Computed values

With r2SCAN+U, we obtain for MgNiO₂ (#166) (temperature: 300, grain: 20) (remark: without scattering by spins) a maximum directional κL at 300 K from the r2SCAN+U phonon Boltzmann transport equation of 27.38 W/(m·K), an orientation-averaged κph at 300 K with all elements monoisotopic (Boltzmann transport, r2SCAN with a Hubbard U correction) of 27.38 W/(m·K), a lattice thermal conductivity along the a axis at 300 K from the Boltzmann transport equation with r2SCAN+U of 27.38 W/(m·K), a lattice contribution to the thermal conductivity along b at 300 K (Peierls–Boltzmann equation, r2SCAN with a Hubbard U correction) of 27.38 W/(m·K) and a κph ∥ c (300 K, BTE, r2SCAN with Hubbard U) of 22.67 W/(m·K).